First-principles data

HSE06 hybrid DFT gives Ni2BC (space group Cc) an electronic DOS in a window of about ±0.4 eV centered on the Fermi energy of 0.276 states/eV per atom.